Bi6TeO12 [R-3]; GW (G0W0 from r²SCAN); calculated minimum direct energy gap: 4.07 eV; QP renormalization factor Z_VBM: 0.77; Z_CBM: 0.81; calculated band gap in the presence of spin-orbit coupling: 3.68 eV; calculated smallest same-k valence-to-conduction gap with SOC: 3.89 eV
filled skutterudite ThOs4P12; HSE06; calculated minimum direct energy gap: 1.23 eV; calculated band gap in the presence of spin-orbit coupling: 0.73 eV; calculated smallest same-k valence-to-conduction gap with SOC: 1.02 eV
B1 La6 N3 O6 [Cmcm]; HSE06; calculated minimum direct energy gap: 2.02 eV; calculated band gap in the presence of spin-orbit coupling: 2.02 eV
Co1 Cs1 Sc1 Se3 [Cmcm]; HSE06; calculated minimum direct energy gap: 2.11 eV
α-NaCoPO4; r²SCAN+U; calculated minimum direct energy gap: 3.70 eV
LaMn2AmO6 [Pmc21]; r²SCAN+U; calculated minimum direct energy gap: 0.16 eV; calculated band gap in the presence of spin-orbit coupling: 0.00 eV
LiN3·H2O [P6_3/mcm]; HSE06; calculated minimum direct energy gap: 5.01 eV; calculated band gap in the presence of spin-orbit coupling: 5.01 eV
InNbO4 [Pnc2]; HSE06; calculated minimum direct energy gap: 4.94 eV; calculated band gap in the presence of spin-orbit coupling: 4.86 eV
C16H10Br2O3 [P-1]; r²SCAN+rVV10; calculated minimum direct energy gap: 2.73 eV
Rb2H2P2O6·2H2O [P2_1/c]; r²SCAN; calculated minimum direct energy gap: 5.75 eV
ordered Mg0.5Zn0.5Se [P3m1]; GW (G0W0 from r²SCAN); calculated minimum direct energy gap: 3.33 eV; QP renormalization factor Z_VBM: 0.78; Z_CBM: 0.81; calculated band gap in the presence of spin-orbit coupling: 3.21 eV; calculated smallest same-k valence-to-conduction gap with SOC: 3.21 eV
Ca2 Ge1 Se4 [P2_1]; HSE06; calculated minimum direct energy gap: 2.43 eV; calculated band gap in the presence of spin-orbit coupling: 2.34 eV
Fe1 Rb1 S2 [C2/c]; HSE06; calculated minimum direct energy gap: 2.68 eV
Ba2 Cd1 S5 U1 [Cmc2_1]; HSE06; calculated minimum direct energy gap: 2.18 eV
C2 O6 Pu1 Rb1 [C2/c]; HSE06; calculated minimum direct energy gap: 3.63 eV
Na1 Nb2 P1 S10 [C2/c]; r²SCAN+rVV10; calculated minimum direct energy gap: 1.83 eV
Cs2MgU2S6 [C2/m]; HSE06; calculated minimum direct energy gap: 2.32 eV
Br4 I2 Te1 Tl2 [I4/m]; HSE06; calculated minimum direct energy gap: 2.61 eV; calculated band gap in the presence of spin-orbit coupling: 2.16 eV; calculated smallest same-k valence-to-conduction gap with SOC: 2.42 eV
Au1 Ba1 Cr1 Te3 [P2_1/m]; r²SCAN+rVV10; calculated minimum direct energy gap: 0.10 eV; calculated band gap in the presence of spin-orbit coupling: 0.00 eV
Cs3 H1 O8 Se2 [C2/m]; GW (G0W0 from r²SCAN); calculated minimum direct energy gap: 7.70 eV; QP renormalization factor Z_VBM: 0.79; Z_CBM: 0.85; calculated band gap in the presence of spin-orbit coupling: 7.68 eV; calculated smallest same-k valence-to-conduction gap with SOC: 7.71 eV
Ca1 Sn3 Te4 [Cmmm]; HSE06; calculated minimum direct energy gap: 0.42 eV; calculated band gap in the presence of spin-orbit coupling: 0.14 eV; calculated smallest same-k valence-to-conduction gap with SOC: 0.16 eV
C2H20CuLi2N6O22P6 [P-1]; HSE06; calculated minimum direct energy gap: 4.11 eV
F4 K2 O2 U1 [C2/m]; HSE06; calculated minimum direct energy gap: 5.08 eV; calculated band gap in the presence of spin-orbit coupling: 4.72 eV; calculated smallest same-k valence-to-conduction gap with SOC: 4.76 eV
Cr1 Lu3 Mg2 S8 [R-3m]; HSE06; calculated minimum direct energy gap: 2.74 eV